Relaxed structures from a DFT study of Cu on Ga's site at the threading screw (c-type) dislocation in GaN (P63mc)

They can include metastable forms and reference structures, such as a clean host or a free molecule. Learned potentials proposed many of the starting structures, and made any amorphous part.

The defect in the dipole's cell (CuGa335N336), relaxed in r2SCAN:
672
Lattice="17.5781 -19.2567 2.5678 20.6375 19.2567 -2.5087 0 0 10.3674" pbc="T T T"
N 15.38 13.307 -1.396
N 16.965 10.539 -1.342
N 23.314 10.561 -1.302
N 24.897 13.326 -1.288
N 20.139 10.553 -1.244
N 18.548 13.314 -1.189
N 21.723 13.323 -1.159
N 23.295 16.092 -0.987
Ga 13.75 8.704 -0.922
Ga 26.522 8.726 -0.882
N 20.119 16.084 -0.945
Ga 15.346 11.46 -0.805
Ga 15.343 5.953 -0.662
Ga 24.921 5.985 -0.676
Ga 16.94 8.707 -0.687
Ga 23.329 8.726 -0.666
Ga 24.926 11.474 -0.729
Ga 20.134 8.718 -0.6
Ga 18.536 11.462 -0.62
Ga 21.732 11.47 -0.596
Ga 16.936 14.211 -0.575
Ga 18.539 5.966 -0.513
Ga 21.731 5.978 -0.515
Ga 20.129 14.213 -0.459
Ga 23.323 14.221 -0.507
Ga 23.323 3.241 -0.353
Ga 16.951 3.215 -0.331
Ga 20.141 3.225 -0.285
N 4.253 3.242 -0.248
Ga 18.521 16.956 -0.235
Ga 21.707 16.964 -0.221
Ga 12.197 0.462 0.019
Ga 15.383 0.468 -0.012
Ga 18.567 0.471 -0.002
Ga 21.743 0.482 0.001
N 7.497 3.232 0.058
N 32.833 3.236 0.061
N 9.264 0.389 0.234
Ga 2.638 2.289 0.237
Ga 23.385 -2.265 0.366
Ga 5.831 2.287 0.355
Ga 34.47 2.267 0.412
N 28.281 -3.152 0.465
Ga 13.824 -2.284 0.48
N 9.053 5.954 0.499
N 31.234 5.96 0.507
Ga 26.579 -2.252 0.591
Ga 31.262 2.292 0.694
N 29.572 3.225 0.686
N 10.62 8.708 0.69
N 29.657 8.726 0.749
Ga 24.983 -5.015 0.77
N 8.949 -3.149 0.779
N 10.74 3.217 0.805
N 7.431 -5.929 0.924
Ga 12.243 -5.026 0.91
Ga 10.634 -2.245 0.939
Ga 9.052 2.386 0.871
Ga 7.396 5.034 0.871
Ga 32.883 5.024 0.894
N 28.065 5.965 0.947
N 12.222 5.948 0.968
N 13.792 8.702 1.034
Ga 10.651 -7.774 1.149
Ga 26.572 -7.774 1.07
N 31.384 -3.158 1.141
Ga 8.987 7.782 1.145
N 26.486 8.729 1.074
N 15.39 11.446 1.149
Ga 28.16 -4.99 1.169
N 24.901 11.494 1.227
N 5.816 -3.166 1.319
N 26.499 3.166 1.336
Ga 29.71 5.027 1.35
N 15.371 5.924 1.295
N 24.903 5.952 1.278
N 16.963 8.691 1.268
N 23.314 8.719 1.288
N 18.554 11.464 1.333
Ga 29.741 -7.782 1.438
Ga 9.064 -4.987 1.366
N 13.799 3.139 1.435
Ga 10.583 5.027 1.388
N 18.55 5.935 1.442
N 21.729 5.947 1.439
N 20.138 8.707 1.354
N 21.727 11.479 1.357
N 16.979 14.221 1.379
N 23.311 14.251 1.448
Ga 7.479 -7.774 1.504
N 34.526 -3.169 1.517
Ga 29.751 -2.198 1.528
Ga 12.163 7.79 1.532
N 20.141 14.236 1.495
N 16.97 3.167 1.626
N 23.332 3.181 1.603
Ga 28.114 7.802 1.558
Ga 13.756 10.541 1.641
Ga 31.329 -5.026 1.675
N 7.165 -0.372 1.665
N 28.294 0.358 1.655
N 20.151 3.18 1.671
Ga 26.523 10.563 1.721
N 18.552 16.992 1.718
N 21.718 17.001 1.734
Ga 5.878 -5.033 1.788
N 4.168 -0.391 1.81
Ga 28.147 2.307 1.842
Ga 26.53 5.052 1.817
Ga 15.346 7.786 1.835
Ga 24.93 7.808 1.85
Ga 15.367 13.262 1.836
Ga 7.398 -2.254 1.892
N 1.029 -0.41 1.859
N 32.884 -0.375 1.871
N 36.076 -0.413 1.928
N 15.412 0.396 1.944
N 24.976 0.41 1.919
Ga 13.75 5.03 1.864
Ga 16.949 10.531 1.889
Ga 23.334 10.558 1.928
Ga 24.93 13.316 1.94
N 29.569 -0.279 2.02
N 12.251 0.291 1.974
N 18.586 0.419 1.953
N 21.772 0.425 1.957
Ga 18.543 7.793 1.994
Ga 21.737 7.804 1.999
Ga 20.14 10.547 1.987
Ga 18.544 13.286 2.04
Ga 32.912 -2.295 2.146
Ga 12.229 2.221 2.052
Ga 16.947 5.044 2.093
Ga 23.336 5.058 2.079
Ga 21.735 13.301 2.07
Ga 4.251 -2.28 2.191
N 2.623 2.352 2.193
Ga 20.143 5.052 2.157
Ga 23.325 16.056 2.24
N 15.406 -16.027 2.325
N 18.616 -16.022 2.259
N 17.014 -2.337 2.274
N 20.206 -2.327 2.252
N 23.41 -2.326 2.324
Ga 8.807 0.345 2.309
Ga 15.378 2.289 2.313
Ga 24.94 2.311 2.264
N 5.808 2.381 2.304
Ga 20.131 16.041 2.284
N 13.835 -2.362 2.432
Ga 18.56 2.301 2.39
Ga 21.748 2.309 2.384
N 34.444 2.342 2.373
N 17.005 -13.29 2.515
N 20.215 -13.284 2.515
N 18.612 -5.072 2.481
N 21.81 -5.064 2.524
N 18.609 -10.549 2.611
N 17.01 -7.814 2.632
N 20.212 -7.807 2.614
N 15.417 -5.082 2.584
N 26.645 -2.357 2.563
Ga 2.606 0.462 2.594
Ga 5.72 0.475 2.587
N 13.795 -13.289 2.678
N 23.427 -13.287 2.691
N 15.405 -10.554 2.695
N 21.816 -10.545 2.683
N 23.413 -7.8 2.748
N 25.008 -5.053 2.725
Ga 13.844 -0.46 2.75
Ga 17.002 -0.454 2.694
Ga 20.178 -0.446 2.691
Ga 23.364 -0.436 2.708
Ga 26.559 -0.449 2.706
Ga 34.494 0.44 2.696
Ga 31.38 0.528 2.704
Ga 37.662 0.452 2.675
N 31.232 2.408 2.683
Ga 17.022 -16.974 2.814
N 13.812 -7.819 2.801
N 8.966 2.272 2.827
N 7.425 5.063 2.825
N 12.201 -10.542 2.926
N 25.017 -10.548 2.912
N 12.232 -5.093 2.863
N 10.679 -2.422 2.899
N 32.849 5.06 2.852
N 26.602 -7.796 3.026
Ga 18.613 -3.202 2.972
Ga 21.798 -3.191 3.002
Ga 4.205 3.214 2.979
Ga 15.422 -14.228 3.144
Ga 18.611 -14.221 3.068
Ga 21.797 -14.219 3.149
N 10.61 -7.775 3.106
N 28.201 -5.066 3.125
Ga 15.441 -3.212 3.064
Ga 10.717 -0.536 3.106
N 9.033 7.771 3.103
Ga 17.018 -11.473 3.246
Ga 20.204 -11.465 3.242
Ga 17.026 -5.963 3.203
Ga 20.207 -5.953 3.177
Ga 24.995 -3.171 3.169
Ga 15.431 -8.723 3.348
Ga 18.614 -8.714 3.258
Ga 21.797 -8.707 3.319
Ga 23.389 -5.943 3.301
N 9.011 -4.994 3.328
Ga 7.379 3.182 3.271
Ga 32.87 3.179 3.286
N 10.628 4.974 3.35
N 29.638 5.011 3.313
Ga 13.831 -11.472 3.405
Ga 23.386 -11.465 3.4
N 29.786 -7.795 3.395
Ga 13.852 -5.977 3.386
Ga 12.301 -3.243 3.365
Ga 24.976 -8.709 3.531
N 7.435 -7.758 3.462
N 29.92 -2.48 3.473
N 12.204 7.757 3.49
N 28.07 7.786 3.515
Ga 12.239 -8.709 3.58
Ga 26.558 -5.951 3.592
N 31.414 -5.081 3.626
N 13.789 10.535 3.597
Ga 10.652 -11.471 3.7
Ga 10.655 -5.938 3.731
N 5.847 -4.983 3.746
Ga 28.188 -3.242 3.686
Ga 8.981 5.929 3.723
Ga 31.291 5.935 3.732
N 26.489 10.559 3.677
N 27.972 2.264 3.796
N 13.795 4.989 3.822
N 26.461 5.04 3.771
N 15.375 7.768 3.791
N 24.896 7.801 3.804
N 16.962 10.541 3.843
N 15.371 13.311 3.79
Ga 9.064 -8.699 3.91
Ga 28.151 -8.71 3.862
N 7.431 -2.173 3.851
Ga 29.679 3.18 3.927
N 18.551 7.783 3.947
Ga 10.573 8.705 3.917
N 20.139 10.552 3.94
N 23.314 10.561 3.882
N 24.898 13.325 3.896
Ga 29.749 -5.965 4.024
Ga 9.08 -3.168 3.983
N 12.241 2.178 3.997
Ga 10.565 3.14 3.998
N 16.964 5.015 4.047
N 23.303 5.039 4.032
N 21.724 7.795 3.952
Ga 29.704 8.712 3.977
N 18.548 13.31 3.995
N 21.724 13.323 4.025
N 32.993 -2.283 4.09
N 4.258 -2.233 4.147
Ga 29.717 -0.704 4.126
N 20.136 5.029 4.11
Ga 7.479 -5.934 4.151
N 24.869 2.28 4.215
Ga 12.154 5.936 4.195
Ga 28.112 5.959 4.173
N 20.121 16.082 4.239
N 23.297 16.091 4.197
N 15.38 2.248 4.267
N 18.554 2.266 4.344
N 21.721 2.276 4.338
Ga 13.749 8.705 4.262
Ga 26.524 8.722 4.302
Ga 31.387 -3.298 4.391
Ga 15.342 11.462 4.379
Ga 5.898 -3.178 4.544
N 2.651 0.503 4.546
N 5.853 0.537 4.519
Ga 15.342 5.954 4.521
Ga 24.92 5.986 4.507
Ga 16.938 8.709 4.497
Ga 23.329 8.727 4.517
Ga 24.927 11.473 4.455
N 16.971 -0.492 4.649
N 20.147 -0.484 4.645
N 34.508 0.48 4.64
N 37.682 0.492 4.627
Ga 26.498 3.256 4.56
Ga 20.134 8.718 4.584
Ga 18.536 11.46 4.564
Ga 21.731 11.47 4.587
Ga 16.936 14.206 4.611
Ga 34.528 -3.237 4.748
N 13.774 -0.51 4.706
N 23.295 -0.481 4.659
N 26.362 -0.493 4.652
N 31.305 0.344 4.656
Ga 13.741 3.202 4.657
Ga 18.538 5.967 4.671
Ga 21.729 5.979 4.668
Ga 20.128 14.212 4.725
Ga 23.323 14.22 4.677
N 17.009 -16.917 4.771
Ga 23.318 3.244 4.829
N 18.594 -3.229 4.927
Ga 7.508 -0.404 4.904
Ga 27.958 0.52 4.855
N 4.252 3.243 4.936
Ga 16.949 3.215 4.852
Ga 20.137 3.227 4.899
Ga 18.519 16.956 4.943
N 18.607 -14.175 5.023
N 15.39 -3.235 5.021
N 21.796 -3.224 4.958
Ga 4.262 -0.449 5.043
Ga 21.708 16.964 4.963
N 15.406 -14.185 5.1
N 21.804 -14.165 5.103
N 20.209 -5.965 5.131
N 25.002 -3.219 5.128
Ga 1.064 -0.461 5.088
Ga 32.921 -0.534 5.087
N 10.464 -0.406 5.087
Ga 24.857 0.513 5.147
N 17.006 -11.446 5.2
N 20.21 -11.438 5.196
N 18.609 -8.705 5.211
N 17.003 -5.971 5.158
Ga 36.095 -0.475 5.154
Ga 12.196 0.462 5.203
Ga 15.38 0.468 5.172
Ga 18.559 0.471 5.181
Ga 21.724 0.483 5.183
N 7.497 3.233 5.242
N 15.403 -8.711 5.303
N 21.815 -8.703 5.274
N 13.795 -5.968 5.343
N 23.416 -5.963 5.257
N 12.166 -3.21 5.329
N 32.765 3.152 5.256
N 13.803 -11.453 5.361
N 23.413 -11.446 5.355
N 9.264 0.39 5.418
Ga 2.636 2.289 5.421
Ga 18.604 -16.051 5.488
N 12.198 -8.71 5.537
N 25.017 -8.714 5.488
Ga 17.003 -2.285 5.503
Ga 20.187 -2.28 5.479
Ga 23.371 -2.265 5.549
Ga 5.831 2.288 5.539
Ga 15.418 -16.065 5.553
N 26.616 -5.956 5.553
N 28.22 -3.184 5.637
Ga 34.451 2.248 5.595
Ga 17.013 -13.306 5.744
Ga 20.196 -13.296 5.744
N 10.607 -11.474 5.658
N 10.591 -5.941 5.691
Ga 18.608 -5.037 5.711
Ga 13.822 -2.285 5.664
N 31.225 5.942 5.688
N 9.054 5.956 5.683
Ga 18.608 -10.546 5.841
N 28.198 -8.722 5.819
Ga 20.203 -7.789 5.844
Ga 15.424 -5.041 5.815
Ga 21.794 -5.03 5.754
Ga 26.546 -2.243 5.77
Ga 13.834 -13.311 5.908
Ga 23.379 -13.299 5.917
Ga 15.423 -10.553 5.925
Ga 21.794 -10.542 5.912
N 9.021 -8.707 5.867
Ga 17.017 -7.795 5.863
N 29.619 3.132 5.892
N 10.621 8.714 5.874
N 29.659 8.718 5.933
Ga 13.831 -7.797 6.032
Ga 23.39 -7.785 5.977
N 29.786 -5.947 5.982
Ga 24.975 -5.018 5.952
N 8.948 -3.15 5.962
Ga 31.247 2.058 5.956
N 10.739 3.218 5.989
Ga 24.98 -10.55 6.14
N 7.431 -5.93 6.108
Ga 12.242 -5.027 6.095
Ga 10.633 -2.246 6.123
Ga 9.052 2.388 6.055
Ga 7.396 5.036 6.055
Ga 32.858 4.977 6.063
N 28.074 5.94 6.126
Ga 12.238 -10.553 6.153
N 12.221 5.951 6.152
N 13.791 8.707 6.218
Ga 10.65 -7.776 6.333
Ga 26.567 -7.779 6.256
N 31.349 -3.145 6.325
Ga 8.988 7.785 6.329
N 26.491 8.721 6.258
N 15.386 11.458 6.333
Ga 28.142 -4.997 6.358
N 24.902 11.492 6.41
N 5.816 -3.167 6.503
N 26.48 3.181 6.517
Ga 29.719 4.983 6.526
N 15.37 5.926 6.478
N 24.901 5.956 6.462
N 16.961 8.696 6.451
N 20.136 8.71 6.538
N 23.314 8.721 6.471
N 18.552 11.469 6.518
N 21.726 11.48 6.541
Ga 29.738 -7.782 6.621
Ga 9.064 -4.988 6.55
N 13.798 3.141 6.619
Ga 10.583 5.028 6.571
N 18.548 5.938 6.626
N 21.726 5.951 6.623
N 16.973 14.236 6.566
N 23.311 14.25 6.632
Ga 7.479 -7.776 6.688
N 34.524 -3.185 6.704
Ga 29.683 -2.195 6.68
Ga 12.163 7.793 6.716
Ga 28.119 7.786 6.738
N 20.138 14.238 6.679
N 7.166 -0.373 6.849
N 28.064 0.365 6.833
N 16.968 3.169 6.809
N 23.32 3.189 6.785
Ga 13.755 10.547 6.825
Ga 31.318 -5.017 6.858
N 20.146 3.183 6.855
Ga 26.525 10.559 6.904
N 18.549 16.998 6.898
N 21.716 17.002 6.917
Ga 5.878 -5.034 6.972
N 1.04 -0.41 7.042
N 4.172 -0.391 6.993
N 32.996 -0.429 7.018
Ga 28.107 2.296 7.023
Ga 13.75 5.031 7.048
Ga 26.526 5.056 7.003
Ga 15.344 7.789 7.019
Ga 24.93 7.81 7.034
Ga 15.36 13.278 7.019
Ga 7.399 -2.254 7.075
N 36.109 -0.411 7.11
N 29.295 -0.278 7.147
N 15.409 0.396 7.128
N 18.578 0.42 7.137
N 21.752 0.428 7.141
N 24.921 0.423 7.109
Ga 16.946 10.537 7.072
Ga 23.333 10.559 7.112
Ga 24.93 13.315 7.123
N 12.249 0.291 7.158
Ga 12.229 2.221 7.235
Ga 18.541 7.796 7.177
Ga 21.736 7.807 7.183
Ga 20.138 10.55 7.17
Ga 18.539 13.293 7.224
Ga 32.908 -2.291 7.337
Ga 16.946 5.045 7.276
Ga 20.14 5.055 7.341
Ga 23.332 5.063 7.262
Ga 21.733 13.303 7.254
N 18.612 -16.023 7.443
Ga 4.252 -2.281 7.375
N 20.201 -2.327 7.436
Ga 24.924 2.321 7.449
N 2.625 2.353 7.377
Ga 23.324 16.056 7.423
N 15.391 -16.036 7.51
N 17.012 -2.338 7.458
N 23.401 -2.323 7.508
Ga 8.808 0.345 7.492
Ga 15.377 2.29 7.497
N 5.809 2.381 7.488
Ga 20.128 16.044 7.466
N 13.834 -2.363 7.616
Ga 18.557 2.302 7.574
Ga 21.742 2.311 7.568
N 34.447 2.348 7.559
N 16.999 -13.294 7.699
N 20.213 -13.284 7.699
N 18.61 -5.074 7.665
N 21.809 -5.065 7.709
N 26.626 -2.332 7.75
N 18.607 -10.551 7.794
N 17.008 -7.818 7.817
N 20.211 -7.808 7.798
N 15.416 -5.084 7.768
Ga 2.612 0.462 7.778
Ga 5.723 0.475 7.771
N 13.779 -13.313 7.864
N 23.428 -13.285 7.875
N 15.398 -10.563 7.879
N 21.816 -10.545 7.867
N 23.414 -7.799 7.932
N 25.008 -5.049 7.908
Ga 13.843 -0.46 7.934
Ga 16.999 -0.454 7.878
Ga 20.168 -0.446 7.877
Ga 23.339 -0.433 7.894
Ga 26.495 -0.429 7.89
Ga 34.519 0.431 7.875
Ga 37.678 0.453 7.859
Cu 31.774 0.697 7.942
Ga 17.016 -16.977 7.997
N 13.81 -7.823 7.985
N 12.231 -5.095 8.047
N 8.967 2.273 8.011
N 31.174 2.47 8.011
N 7.425 5.063 8.009
N 32.851 5.087 8.019
N 12.196 -10.551 8.109
N 25.019 -10.542 8.096
N 10.679 -2.423 8.083
N 26.608 -7.781 8.213
Ga 15.44 -3.213 8.248
Ga 18.61 -3.204 8.156
Ga 21.795 -3.192 8.186
Ga 4.207 3.215 8.162
Ga 15.415 -14.236 8.329
Ga 18.608 -14.223 8.252
Ga 21.796 -14.218 8.333
N 10.609 -7.779 8.29
N 28.211 -5.016 8.321
Ga 10.717 -0.537 8.291
N 9.034 7.772 8.287
Ga 17.015 -11.476 8.43
Ga 20.203 -11.466 8.426
Ga 18.613 -8.715 8.442
Ga 17.025 -5.965 8.387
Ga 20.206 -5.954 8.361
Ga 24.994 -3.168 8.35
Ga 15.428 -8.728 8.532
Ga 21.798 -8.706 8.503
Ga 23.391 -5.941 8.484
N 9.011 -4.996 8.511
Ga 12.301 -3.244 8.549
Ga 7.38 3.182 8.454
Ga 32.879 3.22 8.47
N 10.629 4.975 8.533
N 29.627 5.04 8.484
Ga 13.823 -11.487 8.587
Ga 23.388 -11.463 8.584
N 7.435 -7.761 8.645
N 29.786 -7.781 8.579
Ga 13.851 -5.98 8.57
Ga 24.98 -8.701 8.715
N 29.943 -2.362 8.654
N 12.205 7.757 8.674
N 28.067 7.793 8.695
Ga 12.238 -8.715 8.764
Ga 26.569 -5.929 8.776
N 31.408 -5.048 8.81
N 13.792 10.534 8.781
Ga 10.65 -11.486 8.885
Ga 10.655 -5.94 8.915
N 5.847 -4.984 8.93
Ga 28.218 -3.173 8.872
Ga 8.981 5.93 8.907
Ga 31.288 5.943 8.913
N 26.489 10.561 8.86
Ga 28.153 -8.703 9.045
N 7.431 -2.173 9.034
Ga 29.88 -0.489 9.035
N 27.971 2.26 8.975
N 13.796 4.989 9.006
N 26.465 5.04 8.959
N 15.377 7.768 8.975
N 24.896 7.8 8.988
Ga 9.064 -8.704 9.094
Ga 29.643 3.216 9.104
N 18.552 7.782 9.13
N 21.725 7.795 9.136
Ga 10.574 8.706 9.101
Ga 29.75 -5.949 9.206
Ga 9.08 -3.169 9.167
N 12.242 2.179 9.18
Ga 10.566 3.141 9.181
N 16.966 5.014 9.231
N 23.305 5.037 9.216
Ga 29.703 8.716 9.159
Ga 7.479 -5.935 9.335
N 4.257 -2.234 9.331
N 32.983 -2.239 9.295
N 20.138 5.028 9.294
N 24.876 2.28 9.401
Ga 12.155 5.936 9.379
Ga 28.109 5.972 9.357
N 15.382 2.248 9.451
N 18.557 2.265 9.528
N 21.727 2.274 9.522
Ga 31.376 -3.257 9.57
Ga 5.898 -3.178 9.727
N 2.65 0.502 9.731
N 5.852 0.536 9.703
Ga 26.503 3.253 9.747
N 16.977 -0.491 9.833
N 20.161 -0.482 9.831
N 23.329 -0.478 9.848
N 34.505 0.491 9.839
N 37.68 0.493 9.814
Ga 13.742 3.202 9.841
Ga 34.519 -3.216 9.928
N 13.776 -0.509 9.89
N 26.462 -0.468 9.857
N 31.308 0.546 9.883
N 17.012 -16.915 9.955
N 18.599 -3.227 10.111
N 21.806 -3.221 10.143
Ga 7.508 -0.405 10.088
Ga 28.048 0.545 10.055
N 18.608 -14.173 10.206
N 15.392 -3.234 10.205
Ga 4.262 -0.45 10.227
N 15.409 -14.18 10.284
N 21.806 -14.164 10.286
N 17.005 -5.969 10.341
N 20.213 -5.963 10.315
N 25.025 -3.211 10.313
Ga 1.062 -0.462 10.272
Ga 32.892 -0.471 10.264
Ga 36.093 -0.474 10.339
N 10.465 -0.406 10.271
Ga 24.902 0.512 10.328
N 17.008 -11.443 10.384
N 20.212 -11.436 10.379
N 18.611 -8.704 10.395
N 23.423 -5.959 10.441
N 13.806 -11.444 10.542
N 23.415 -11.444 10.538
N 15.405 -8.708 10.486
N 21.818 -8.701 10.457
N 13.796 -5.967 10.527
N 12.167 -3.209 10.512
Ga 15.421 -16.061 10.734
Ga 18.607 -16.049 10.671
N 12.199 -8.707 10.72
N 25.021 -8.71 10.671
N 26.629 -5.945 10.735
Ga 17.006 -2.285 10.686
Ga 20.194 -2.279 10.663
N 10.608 -11.467 10.842
Ga 17.015 -13.303 10.928
Ga 20.198 -13.294 10.927
N 10.591 -5.939 10.874
Ga 18.61 -5.036 10.894
Ga 21.798 -5.028 10.937
Ga 18.609 -10.545 11.024
N 28.202 -8.72 11.003
Ga 17.019 -7.793 11.046
Ga 20.205 -7.787 11.028
Ga 15.425 -5.04 10.998
Ga 13.837 -13.3 11.086
Ga 23.38 -13.298 11.101
Ga 15.425 -10.549 11.108
Ga 21.796 -10.54 11.096
N 9.021 -8.704 11.05
Ga 13.833 -7.795 11.215
Ga 23.393 -7.783 11.161
N 29.798 -5.947 11.163
Ga 12.239 -10.549 11.336
Ga 24.982 -10.548 11.323
